Q: What does r²SCAN give for a neutral Ga-on-Fe antisite in FeInGaO4 (Imma) (28-atom cell)?
A: The mean outward shift of the defect site's first shell of neighbours is -0.103 Å and the largest shift of a host atom is 0.106 Å.

Task: estimate the r²SCAN result for a neutral vacant Ta site (Va_{Ta}) in ScTaC₂ (Pmmn, no. 59) (32-atom simulation cell).
Answer: mean outward shift of the defect site's first shell of neighbours 0.115 Å and largest shift of a host atom 0.155 Å

Q: What does rVV10 give for a neutral vacant Sn site (Va_{Sn}) (site 2 of 2) in TiSn₂PtSe₈ (P1, no. 1) (24-atom simulation cell)?
A: The mean outward shift of the defect site's first shell of neighbours is -0.270 Å and the largest shift of a host atom is 1.678 Å.

Task: estimate the r²SCAN result for a neutral vacant Co site (Va_{Co}) in CoNi₂Sb (P4/mmm, no. 123) (32-atom simulation cell).
Answer: mean outward shift of the defect site's first shell of neighbours -0.004 Å and largest shift of a host atom 0.051 Å

Task: estimate the r²SCAN result for a neutral vacant C site (Va_{C}) (next to 3 Mo and 1 W) in W₂MoSiC₄ (P3m1, no. 156) (32-atom simulation cell).
Answer: mean outward shift of the defect site's first shell of neighbours -0.269 Å and largest shift of a host atom 0.301 Å

Q: What does r²SCAN give for a neutral B-on-C antisite defect (B_{C}) (site 2 of 2) in LaYBC₂ (I4mm, no. 107) (25-atom simulation cell)?
A: The mean outward shift of the defect site's first shell of neighbours is 0.150 Å and the largest shift of a host atom is 0.150 Å.

Task: estimate the PBEsol result for a neutral vacant As site (Va_{As}) (site 5 of 8) in ordered In₀.₆₂₅Al₀.₃₇₅As (Cm, no. 8) (32-atom simulation cell).
Answer: mean outward shift of the defect site's first shell of neighbours -0.172 Å and largest shift of a host atom 0.764 Å

Task: estimate the r²SCAN result for a neutral vacant Sr site (Va_{Sr}) (next to 4 Pd, 6 Sr and 3 Zn) in Sr₄PdZn₃ (Pmm2, no. 25) (32-atom simulation cell).
Answer: mean outward shift of the defect site's first shell of neighbours -0.070 Å and largest shift of a host atom 0.345 Å

Task: estimate the r²SCAN result for a neutral vacant Y site (Va_{Y}) in Y₂AgGa₉ (P4/mmm, no. 123) (24-atom simulation cell).
Answer: mean outward shift of the defect site's first shell of neighbours -0.154 Å and largest shift of a host atom 0.583 Å

Task: estimate the r²SCAN result for a neutral vacant Al site (Va_{Al}) in YSc₂AlN₄ (R3̄m, no. 166) (32-atom simulation cell).
Answer: mean outward shift of the defect site's first shell of neighbours 0.126 Å and largest shift of a host atom 0.133 Å

Task: estimate the r²SCAN result for a neutral vacant In site (Va_{In}) (site 2 of 2) in TlIn₄I₅ (Immm, no. 71) (30-atom simulation cell).
Answer: mean outward shift of the defect site's first shell of neighbours 0.117 Å and largest shift of a host atom 0.248 Å

Q: What does r²SCAN give for a neutral Ti-on-Mo antisite defect (Ti_{Mo}) (site 1 of 5) in Ti₂VMo₅N₄ (Pmm2, no. 25) (24-atom simulation cell)?
A: The mean outward shift of the defect site's first shell of neighbours is -0.007 Å and the largest shift of a host atom is 0.035 Å.

Q: What does r²SCAN give for a neutral Si-on-Cu antisite defect (Si_{Cu}) (site 2 of 3) in Sr₂NiCu₃Si₂ (P3m1, no. 156) (32-atom simulation cell)?
A: The mean outward shift of the defect site's first shell of neighbours is -0.029 Å and the largest shift of a host atom is 0.138 Å.

Q: What does r²SCAN give for a neutral vacant Ge site (Va_{Ge}) in PdNi₃GeSi₃ (Pm, no. 6) (32-atom simulation cell)?
A: The mean outward shift of the defect site's first shell of neighbours is -0.017 Å and the largest shift of a host atom is 0.141 Å.

Task: estimate the r²SCAN result for a neutral vacant Au site (Va_{Au}) (4-fold site) in La₂RhAu₃Zn₄ (P4̄m2, no. 115) (30-atom simulation cell).
Answer: mean outward shift of the defect site's first shell of neighbours -0.364 Å and largest shift of a host atom 0.399 Å

Q: What does r²SCAN give for a neutral Ta-on-Pt antisite defect (Ta_{Pt}) in Ta₄Pt (I4/m, no. 87) (25-atom simulation cell)?
A: The mean outward shift of the defect site's first shell of neighbours is -0.016 Å and the largest shift of a host atom is 0.131 Å.